Calculated properties

compound; symmetry; functional; remark; formation energy per atom [eV per atom]
Ag2GeCdCl6; R3, No. 146; HSE06 hybrid DFT; -; -0.83
Ca2CuB; R3m, No. 160; r2SCAN meta-GGA; -; 0.03
MgRh2NiC; P4/mmm; DFT-LDA; -; -0.27
KAgSbCl6; C2, No. 5; DFT-LDA; doubtful: it relaxed to a cell whose proportions differ from the given one's by over 8%; -1.10